YPt2Zn3 [P6/mmm]
functional: r2SCAN, harmonic
lowest optical phonon at Γ (negative if imaginary) by r2SCAN: 79 cm⁻¹
highest phonon at Γ without the LO shift by r2SCAN: 256 cm⁻¹
lowest phonon among the waves that double the cell (negative if imaginary) by r2SCAN: 56 cm⁻¹
most imaginary phonon (negative, or 0 if there is none) by r2SCAN: 0 cm⁻¹
top of the phonon spectrum by r2SCAN: 260 cm⁻¹
mean phonon frequency by r2SCAN: 131 cm⁻¹

HfSi2O6 [C2/c]
functional: r2SCAN, harmonic
lowest optical phonon at Γ (negative if imaginary) by r2SCAN: 95 cm⁻¹
highest phonon at Γ without the LO shift by r2SCAN: 1114 cm⁻¹
lowest phonon among the waves that double the cell (negative if imaginary) by r2SCAN: 46 cm⁻¹
most imaginary phonon (negative, or 0 if there is none) by r2SCAN: 0 cm⁻¹
top of the phonon spectrum by r2SCAN: 1195 cm⁻¹
mean phonon frequency by r2SCAN: 498 cm⁻¹

monoclinic BaLa₂F₈ [C2/m]
functional: r2SCAN, harmonic
lowest optical phonon at Γ (negative if imaginary) by r2SCAN: 29 cm⁻¹
highest phonon at Γ without the LO shift by r2SCAN: 414 cm⁻¹
lowest phonon among the waves that double the cell (negative if imaginary) by r2SCAN: -47 cm⁻¹
most imaginary phonon (negative, or 0 if there is none) by r2SCAN: -47 cm⁻¹
top of the phonon spectrum by r2SCAN: 462 cm⁻¹

K2Y4Cu4Se9 [C2/m]
functional: r2SCAN, harmonic
lowest optical phonon at Γ (negative if imaginary) by r2SCAN: 36 cm⁻¹
highest phonon at Γ without the LO shift by r2SCAN: 224 cm⁻¹
lowest phonon among the waves that double the cell (negative if imaginary) by r2SCAN: 22 cm⁻¹
most imaginary phonon (negative, or 0 if there is none) by r2SCAN: 0 cm⁻¹
top of the phonon spectrum by r2SCAN: 239 cm⁻¹
mean phonon frequency by r2SCAN: 130 cm⁻¹

tetragonal AgHg₂BSe₄ [I4̄]
functional: r2SCAN+rVV10, harmonic
lowest optical phonon at Γ (negative if imaginary) by r2SCAN: 6 cm⁻¹
highest phonon at Γ without the LO shift by r2SCAN: 542 cm⁻¹
lowest phonon among the waves that double the cell (negative if imaginary) by r2SCAN: 11 cm⁻¹
most imaginary phonon (negative, or 0 if there is none) by r2SCAN: 0 cm⁻¹
top of the phonon spectrum by r2SCAN: 561 cm⁻¹
mean phonon frequency by r2SCAN: 167 cm⁻¹

In17Al18BP36 [Pm], element: B
functional: r2SCAN, harmonic
lowest optical phonon at Γ (negative if imaginary) by r2SCAN: 59 cm⁻¹
highest phonon at Γ without the LO shift by r2SCAN: 545 cm⁻¹
lowest phonon among the waves that double the cell (negative if imaginary) by r2SCAN: 60 cm⁻¹
top of the phonon spectrum by r2SCAN: 546 cm⁻¹
mean phonon frequency by r2SCAN: 262 cm⁻¹
ratio of the lowest phonon gap's upper edge to its lower (1 if there is no gap) by r2SCAN: 1.03

orthorhombic Ba₂Pd₃In₅ [Ibam]
functional: r2SCAN, harmonic
lowest optical phonon at Γ (negative if imaginary) by r2SCAN: 14 cm⁻¹
highest phonon at Γ without the LO shift by r2SCAN: 170 cm⁻¹
lowest phonon among the waves that double the cell (negative if imaginary) by r2SCAN: -16 cm⁻¹
most imaginary phonon (negative, or 0 if there is none) by r2SCAN: -16 cm⁻¹
top of the phonon spectrum by r2SCAN: 171 cm⁻¹

hexagonal Hf₅AgSn₃ [P6₃/mcm]
functional: r2SCAN, harmonic
lowest optical phonon at Γ (negative if imaginary) by r2SCAN: 33 cm⁻¹
highest phonon at Γ without the LO shift by r2SCAN: 194 cm⁻¹
lowest phonon among the waves that double the cell (negative if imaginary) by r2SCAN: 8 cm⁻¹
top of the phonon spectrum by r2SCAN: 194 cm⁻¹

NdZrIr [Pnma]
functional: r2SCAN, harmonic
lowest optical phonon at Γ (negative if imaginary) by r2SCAN: 52 cm⁻¹
highest phonon at Γ without the LO shift by r2SCAN: 206 cm⁻¹
lowest phonon among the waves that double the cell (negative if imaginary) by r2SCAN: 26 cm⁻¹
most imaginary phonon (negative, or 0 if there is none) by r2SCAN: 0 cm⁻¹
top of the phonon spectrum by r2SCAN: 213 cm⁻¹
mean phonon frequency by r2SCAN: 118 cm⁻¹

triclinic Ca₃Al₃N₅ [P1̄]
functional: r2SCAN+rVV10, harmonic
lowest optical phonon at Γ (negative if imaginary) by r2SCAN: 90 cm⁻¹
highest phonon at Γ without the LO shift by r2SCAN: 847 cm⁻¹
lowest phonon among the waves that double the cell (negative if imaginary) by r2SCAN: 77 cm⁻¹
most imaginary phonon (negative, or 0 if there is none) by r2SCAN: 0 cm⁻¹
top of the phonon spectrum by r2SCAN: 878 cm⁻¹
mean phonon frequency by r2SCAN: 411 cm⁻¹

orthorhombic BaYFe₂O₅ [Pmma]
functional: r2SCAN, harmonic
lowest optical phonon at Γ (negative if imaginary) by r2SCAN: -52 cm⁻¹
highest phonon at Γ without the LO shift by r2SCAN: 585 cm⁻¹
lowest phonon among the waves that double the cell (negative if imaginary) by r2SCAN: 36 cm⁻¹
most imaginary phonon (negative, or 0 if there is none) by r2SCAN: -52 cm⁻¹
top of the phonon spectrum by r2SCAN: 633 cm⁻¹

trigonal TmAgTe₂ [P3̄m1]
functional: r2SCAN+rVV10, harmonic
lowest optical phonon at Γ (negative if imaginary) by r2SCAN: 51 cm⁻¹
highest phonon at Γ without the LO shift by r2SCAN: 145 cm⁻¹
lowest phonon among the waves that double the cell (negative if imaginary) by r2SCAN: 29 cm⁻¹
most imaginary phonon (negative, or 0 if there is none) by r2SCAN: 0 cm⁻¹
top of the phonon spectrum by r2SCAN: 166 cm⁻¹
mean phonon frequency by r2SCAN: 90 cm⁻¹

HfZrN2 [R-3m]
functional: r2SCAN, harmonic
lowest optical phonon at Γ (negative if imaginary) by r2SCAN: 137 cm⁻¹
highest phonon at Γ without the LO shift by r2SCAN: 515 cm⁻¹
lowest phonon among the waves that double the cell (negative if imaginary) by r2SCAN: 89 cm⁻¹
most imaginary phonon (negative, or 0 if there is none) by r2SCAN: 0 cm⁻¹
top of the phonon spectrum by r2SCAN: 531 cm⁻¹
mean phonon frequency by r2SCAN: 322 cm⁻¹

monoclinic Ba₃MoO₆ [P2₁/c]
functional: r2SCAN, harmonic
lowest optical phonon at Γ (negative if imaginary) by r2SCAN: 55 cm⁻¹
highest phonon at Γ without the LO shift by r2SCAN: 754 cm⁻¹
lowest phonon among the waves that double the cell (negative if imaginary) by r2SCAN: -37 cm⁻¹
most imaginary phonon (negative, or 0 if there is none) by r2SCAN: -37 cm⁻¹
top of the phonon spectrum by r2SCAN: 754 cm⁻¹

rhombohedral Hf₂V₃Co [R3̄m]
functional: r2SCAN, harmonic
lowest optical phonon at Γ (negative if imaginary) by r2SCAN: 102 cm⁻¹
highest phonon at Γ without the LO shift by r2SCAN: 328 cm⁻¹
lowest phonon among the waves that double the cell (negative if imaginary) by r2SCAN: 79 cm⁻¹
most imaginary phonon (negative, or 0 if there is none) by r2SCAN: 0 cm⁻¹
top of the phonon spectrum by r2SCAN: 331 cm⁻¹
mean phonon frequency by r2SCAN: 182 cm⁻¹

tetragonal Sc₃HfIr₄ [P4/mmm]
functional: r2SCAN, harmonic
lowest optical phonon at Γ (negative if imaginary) by r2SCAN: 56 cm⁻¹
highest phonon at Γ without the LO shift by r2SCAN: 338 cm⁻¹
lowest phonon among the waves that double the cell (negative if imaginary) by r2SCAN: 29 cm⁻¹
most imaginary phonon (negative, or 0 if there is none) by r2SCAN: 0 cm⁻¹
top of the phonon spectrum by r2SCAN: 341 cm⁻¹
mean phonon frequency by r2SCAN: 159 cm⁻¹

β-aluminum titanate
functional: r2SCAN, harmonic
lowest optical phonon at Γ (negative if imaginary) by r2SCAN: 167 cm⁻¹
highest phonon at Γ without the LO shift by r2SCAN: 896 cm⁻¹
lowest phonon among the waves that double the cell (negative if imaginary) by r2SCAN: 89 cm⁻¹
most imaginary phonon (negative, or 0 if there is none) by r2SCAN: 0 cm⁻¹
top of the phonon spectrum by r2SCAN: 957 cm⁻¹
mean phonon frequency by r2SCAN: 457 cm⁻¹

Y7ScV8O32 [I-4]
functional: r2SCAN, harmonic
lowest optical phonon at Γ (negative if imaginary) by r2SCAN: 90 cm⁻¹
highest phonon at Γ without the LO shift by r2SCAN: 865 cm⁻¹
lowest phonon among the waves that double the cell (negative if imaginary) by r2SCAN: 50 cm⁻¹
most imaginary phonon (negative, or 0 if there is none) by r2SCAN: 0 cm⁻¹
top of the phonon spectrum by r2SCAN: 919 cm⁻¹
mean phonon frequency by r2SCAN: 392 cm⁻¹

HfAsTe [Immm]
functional: r2SCAN, harmonic
lowest optical phonon at Γ (negative if imaginary) by r2SCAN: 96 cm⁻¹
highest phonon at Γ without the LO shift by r2SCAN: 189 cm⁻¹
lowest phonon among the waves that double the cell (negative if imaginary) by r2SCAN: 58 cm⁻¹
most imaginary phonon (negative, or 0 if there is none) by r2SCAN: 0 cm⁻¹
top of the phonon spectrum by r2SCAN: 213 cm⁻¹
mean phonon frequency by r2SCAN: 140 cm⁻¹

rhombohedral BiZn₈Sc₁₅O₃₂ [R3̄m]
functional: r2SCAN, harmonic
lowest optical phonon at Γ (negative if imaginary) by r2SCAN: 64 cm⁻¹
highest phonon at Γ without the LO shift by r2SCAN: 625 cm⁻¹
lowest phonon among the waves that double the cell (negative if imaginary) by r2SCAN: 54 cm⁻¹
most imaginary phonon (negative, or 0 if there is none) by r2SCAN: 0 cm⁻¹
top of the phonon spectrum by r2SCAN: 663 cm⁻¹
mean phonon frequency by r2SCAN: 346 cm⁻¹

hexagonal Y₃SiN₂ [P6₃/mmc]
functional: r2SCAN, harmonic
lowest optical phonon at Γ (negative if imaginary) by r2SCAN: 56 cm⁻¹
highest phonon at Γ without the LO shift by r2SCAN: 487 cm⁻¹
lowest phonon among the waves that double the cell (negative if imaginary) by r2SCAN: -78 cm⁻¹
most imaginary phonon (negative, or 0 if there is none) by r2SCAN: -78 cm⁻¹
top of the phonon spectrum by r2SCAN: 496 cm⁻¹

orthorhombic HfTiN [Cmmm]
functional: r2SCAN, harmonic
lowest optical phonon at Γ (negative if imaginary) by r2SCAN: 57 cm⁻¹
highest phonon at Γ without the LO shift by r2SCAN: 597 cm⁻¹
lowest phonon among the waves that double the cell (negative if imaginary) by r2SCAN: 91 cm⁻¹
most imaginary phonon (negative, or 0 if there is none) by r2SCAN: 0 cm⁻¹
top of the phonon spectrum by r2SCAN: 597 cm⁻¹
mean phonon frequency by r2SCAN: 306 cm⁻¹

Ta3AlC2 [P63/mmc]
functional: r2SCAN, harmonic
lowest optical phonon at Γ (negative if imaginary) by r2SCAN: 50 cm⁻¹
highest phonon at Γ without the LO shift by r2SCAN: 698 cm⁻¹
lowest phonon among the waves that double the cell (negative if imaginary) by r2SCAN: 32 cm⁻¹
most imaginary phonon (negative, or 0 if there is none) by r2SCAN: 0 cm⁻¹
top of the phonon spectrum by r2SCAN: 703 cm⁻¹
mean phonon frequency by r2SCAN: 339 cm⁻¹

hexagonal ScAgSn [P6̄2m]
functional: r2SCAN, harmonic
lowest optical phonon at Γ (negative if imaginary) by r2SCAN: 48 cm⁻¹
highest phonon at Γ without the LO shift by r2SCAN: 213 cm⁻¹
lowest phonon among the waves that double the cell (negative if imaginary) by r2SCAN: 16 cm⁻¹
most imaginary phonon (negative, or 0 if there is none) by r2SCAN: 0 cm⁻¹
top of the phonon spectrum by r2SCAN: 213 cm⁻¹
mean phonon frequency by r2SCAN: 132 cm⁻¹